* tetragonal TiSrO3 (space group I4/mcm), zinc on the titanium site (ZnTi), charge -1, spin 1/2, about C1 symmetry, nucleus: O with 1 Ti at 1.96 Å, 1 Zn at 2.15 Å and 3 Sr at 2.51 to 3.01 Å, with the most spin: HSE (remark: this charge is never the stable one; some of the distortion may be the host's own) p-orbital spin population in the atom's PAW sphere 0.445 electrons
* gas-phase abstraction from SiBr4 by GeH3 to form SiBr3 and GeH3Br: ωB97M-V//ωB97X-D3(BJ) (remark: this method missed its lab check on activation energies) enthalpy of activation at 298 K (doublet pathway, from separated reactants) 49.0 kJ mol⁻¹
* adsorbate-free Co(0001), surface Co atom (bonded to 9 Co, and to Cl of the adsorbate; 0.2 Å above the adsorbate-free surface's top heavy atom; one of 3 alike) beside intact adsorbed AlCl3, coverage 1.19 per nm²: RPBE ΔSCF on r2SCAN+rVV10 geometries (remark: its lab check passed, but had no case like this; its calibration, in a metal, may not carry over; at best metastable, as a reacted form is lower; about the mean of a spin-split line) EB(Co 2p3/2) (EF = 0, calibrated to one experimental line) 778.09 eV
* amorphous In-Ga-Zn oxide (In:Ga:Zn = 2:3:1), Ga atom (with a share of the trapped electrons; neighbours O at 1.86, 1.88 and 1.94 Å; nearest metal In at 3.07 Å; 1.67 Å from the defect) at an O vacancy (charge 0; the missing O was bonded to 2 In and 2 Ga; nearest metals Ga at 1.7 Å, In at 1.9 Å, Ga at 2.6 Å, In at 2.7 Å and Ga at 3.6 Å): r²SCAN (remark: a learned potential made the glass) number of s electrons gained within the atom's sphere on introducing the defect 0.08
* gas-phase protolysis Ru(acac)2(CO)2 + HCOOH → Ru(HCOO)(acac)(CO)2 + Hacac, Hacac: acetylacetone (enol), acac: acetylacetonate: r2SCAN-D4 on a saddle from the learned potential OrbMol-v2 (remark: not checked against measurements; DFT didn't confirm this saddle) singlet transition-state energy without ZPE relative to the free reactants 30.3 kJ mol⁻¹
* amorphous In-Zn-O with In:Zn = 5:1, In atom (neighbours O at 2.02, 2.08, 2.13, 2.14 and 2.27 Å; nearest metal Zn at 3.02 Å; 1.92 Å from the defect) at an O vacancy (charge +2; the missing O was bonded to 3 In; nearest metals In at 1.9 Å, In at 2.1 Å, In at 3.0 Å, In at 3.6 Å and In at 3.7 Å): LAK ΔSCF on r2SCAN geometries (remark: not checked against measurements; a learned potential made the glass; includes a lasting rearrangement of the glass; without the cell's charged background, about 0.2 eV higher per unit of positive charge) ΔEB(In 3d) with respect to the pristine-film In average -0.17 eV
* a shorted capacitor of polar (Pca21) Hf0.5Zr0.5O2 (001) between Mo(110) electrodes, 8 cation planes thick, ordered alloy, bcc Mo strained to fit the film, abrupt single-domain model, polarization counted from cubic fluorite, polarized from bottom to top, with one added H atom between cation planes 5 and 6 from the bottom, one per 79 Å², neutral cell: LDA on r2SCAN+rVV10 geometries (remark: not checked against measurements; includes a change in the film far from the defect) uncorrected E_form of the added H (reference H2, 0 K) 0.85 eV
* wurtzite GaN, interstitial lithium (Li_{i}), charge +1, C3v symmetry, atom: the defect's Li, with 3 N and 6 Ga as neighbours: r²SCAN largest wavenumber from the one-atom partial Hessian (rest of the lattice frozen) 588 cm-1, second-highest vibrational wavenumber from the single-atom partial Hessian (all other atoms frozen) 582 cm-1, single-atom vibrational frequency in the softest direction with all other atoms frozen 471 cm-1
* fluorinated monoclinic HfO2(-111), with 18.3 F per nm², one impact of a neutral 25 eV Xe atom, incident along the normal, aimed at a point 0.1 Å from the highest Hf atom, on a line that passes 0.54 Å from F 1.8 Å above the top and 0.10 Å from Hf at the top, slab at 0 K, at the moment of the greatest force on the projectile: r2SCAN+rVV10 on r2SCAN geometries (remark: not checked against measurements; one trajectory, not a mean) E_pot relative to the resting slab plus the isolated projectile 12.74 eV
* α-cristobalite SiO2(101) with 4.9 single silanols per nm², reaction O-SiCl3* + N2H4 → O-SiCl2(NHNH2)* + HCl (co-reactant's ligand exchange; following O-H* + SiCl4 → O-SiCl3* + HCl; the grafted Si is bonded to one O of the surface), 1.63 nm² cell: HSE06-D3(BJ)//r2SCAN+rVV10 with a CCSD(T) cluster correction (remark: not checked against measurements) E(pre-reaction complex) − E(surface) − E(gas-phase reactant) -0.99 eV, energy of the separated products relative to the separated reactants 0.02 eV, ΔE_rxn from separated reactants to products still adsorbed on the surface -0.35 eV, energy of desorption of the volatile reaction product 0.37 eV
* Ge–Ge bond scission by OH⁻ in water for the germanium model cluster Ge(GeH3)(OH)2–GeH3, 1 further explicit water, etchant at 1 mol/L, associative path: LC-ωPBE-D3(BJ)/SMD//B3LYP-D4 (remark: this method missed its lab check; with so few waters the barrier may be far off; ωB97M-V's barriers for Ge and SiGe are far above those from measured etch rates) activation free energy at 25 °C (largest rise from the reactants or any earlier minimum) 64.9 kJ mol⁻¹, log10(k_Eyring/s⁻¹) per bond at 25 °C with 1 mol/L etchant 1.4
* initially clean Rh(100) after adsorption of 10.5 Br atoms per nm², 1.15 nm² cell: r2SCAN+rVV10 (remark: a rebuilt layer, which a real surface needn't reach; its electronic state is in doubt; r2SCAN+rVV10's magnetism here may be an artefact) average Bader charge, before surface modification, on surface Rh atoms that receive 2 added Br -0.04 e, mean net atomic charge (Bader) after modification, surface Rh with 2 added Br neighbors 0.13 e, mean Rh–Rh back-bond length before modification, for back bonds that stay intact, surface Rh bonded to 2 of the added Br 2.649 angstrom, mean Rh–Rh back-bond length after modification, intact back bonds of surface Rh bonded to 2 added Br 2.665 angstrom
* zinc-blende InP (space group F-43m), sulfur–vacancy complex (SP–VIn), charge 0, spin 1, about Cs symmetry, nucleus: In with 4 P at 2.55 to 2.57 Å, 2.55 Å from the atom with the most spin, mean of 2 alike: DD-PBE0 on HSE06 geometries (remark: the ground state is unsure; the isotropic part lacks core polarization) A_iso(¹¹⁵In) -43.8 MHz, ¹¹⁵In dipolar hyperfine coupling T (A∥ = A_iso + 2T) 1.75 MHz
* one F atom on a free-standing trigonal-prismatic (1H) MoS2 monolayer with one missing S in each face at the closest possible spacing: transition-state theory on r2SCAN+rVV10 (remark: not checked against measurements; bonds of the sheet break open; only between two bound sites, not for getting free; leaving the opening costs more; rough, by a factor of ten or more; no tunnelling) lg(k_cross/s⁻¹) for the barrier through the sheet (from the landing site, 25 °C) -23.1, log10 of the attempt frequency in s⁻¹ for penetrating the sheet from the landing site, 25 °C 12.7, lg(k_cross/s⁻¹) for the barrier through the sheet (from the landing site, 400 °C) -3.1, log10 of the attempt frequency in s⁻¹ for penetrating the sheet from the landing site, 400 °C 12.8
* the reaction CH3CH(CH3)OH* → CH3CH(CH3)O* + H* on Mo(110) precovered with 8.0 Cl per nm², 1.12 nm² cell: harmonic transition-state theory on optB88-vdW//rev-vdW-DF2 (remark: the same calculation in rev-vdW-DF2 missed its lab check on clean surfaces' barriers; the layer rearranges into a higher form than its reference, and a lower one may exist; may be too fast, as any rise to the separated fragments isn't counted) log10 of the forward rate coefficient in s⁻¹ at 200 °C 6.2, log10 of the forward rate coefficient in s⁻¹ at 300 °C 7.3, log10 of the forward rate coefficient in s⁻¹ at 400 °C 8.2
* polar orthorhombic (Pca21) HfO2 with Ca on 6.25% of the cation sites and W on 6.25% of the cation sites, stress-free, one quasi-random Hf28Ca2W2O64 cell, uniform polarization reversal with oxygen crossing the cation planes, through Pbcm: r2SCAN+rVV10 average anion displacement relative to the cations 0.698 angstrom, effective charge per anion over the polarisation reversal path -2.03 e
* atomic-C-covered Al-terminated D023-ZrAl3(110) surface, 1.47 nm² cell: optB88-vdW//rev-vdW-DF2 (remark: not checked against measurements; the surface itself rearranges; at best metastable in rev-vdW-DF2; lies above a mixture of thinner and denser layers in rev-vdW-DF2; may be far too high, as forms that rebuild the surface were set aside) mean formation energy per adsorbate at 8.2 per nm², against CH4(g) and H2(g) 1.78 eV
* wurtzite AlN (space group P63mc), carbon–calcium complex (CN–CaAl), charge -1, spin 1/2, about C3v symmetry, nucleus: Al with 4 N at 1.87 to 1.89 Å, 4.16 Å from the atom with the most spin, mean of 6 alike: DD-PBE0 on HSE06 geometries Voronoi spin population of the atom 0.002 electrons
* (100) surface of Si0.5Ge0.5 in the 2×1 reconstruction with one F at each end of every dimer, etch step F2(g) → F (on a further Ge and a further Ge) + F (on the site's own Ge), with the surface's Ge-Ge and Ge-F parted, and Ge-F formed (the first reaction of F2 near the Ge-Ge back bond of (*Ge)(*Si)GeF2; once the site has reacted with 1 F2), at a site with one Ge that starts bonded to F at 1.72, F at 1.78, Si at 2.40 and Ge at 2.43 Å, 1.22 nm² cell: r2SCAN+rVV10 (remark: one random arrangement of the alloy) ZPE correction to the reactant adsorption energy 0.03 eV, zero-point energy correction to the reaction energy relative to the separated reactants 0.05 eV
* gas-phase proton-transfer reaction IrH(PF3)4 + HCl → IrCl(PF3)4 + H2: ωB97X-D3(BJ) ΔS_rxn at 298 K and 1 bar -40.9 J/(mol K), zero-point energy correction to the reaction enthalpy -8.0 kJ mol⁻¹
* the transition state of the gas-phase protolysis HfF4 + CH3CH(CH3)OH → Hf(CH3CH(CH3)O)F3 + HF, singlet path: ωB97X-D3(BJ) d(H–F) of the forming bond 1.04 angstrom, Mayer bond order of the forming H-F bond 0.68
* HfF4(100), ligand transfer F* + Al(CH3)3 → CH3* + AlF(CH3)2, which hands CH3 to a top Hf atom (originally bonded to 6 F; already with 1 CH3 in place of as many F), 1.52 nm² cell: RPBE//r2SCAN+rVV10 (remark: r2SCAN+rVV10 missed its lab check on barriers; a higher saddle may lie on the way; a lower path may exist; the saddle may be that of another motion) forward activation barrier starting from the adsorbed reactant 0.40 eV, ETS relative to the separated reactants 0.54 eV, reverse activation barrier relative to the adsorbed products 0.46 eV
* cubic diamond (C), arsenic–vacancy pair (AsC–VC), net spin 1 μB at charge 0 and 0 μB at charge -1: DD-r2SCAN (remark: such values missed their lab check) Franck–Condon shift dFC in charge state 0, from the geometry of charge state -1 0.09 eV, Huang–Rhys factor on the q = 0 potential energy surface, starting from the q = -1 structure 0.83, effective mode energy in charge state 0, one-dimensional 0/-1 configuration coordinate 105 meV, Franck–Condon shift dFC in charge state -1, from the geometry of charge state 0 0.09 eV, Huang–Rhys factor on the q = -1 potential energy surface, starting from the q = 0 structure 0.83, effective mode energy in charge state -1, one-dimensional 0/-1 configuration coordinate 109 meV
* gas-phase abstraction Pt(acac)2 + NH2 → Pt(CH3C(O)CHC(CH2)O)(acac) + NH3, acac: acetylacetonate: ωB97X-D3(BJ) doublet TS entropy relative to isolated reactants (T = 298 K, p = 1 bar) -130.0 J/(mol K), ZPVE term in the enthalpy barrier for the doublet channel with respect to infinitely separated reactants -1.8 kJ mol⁻¹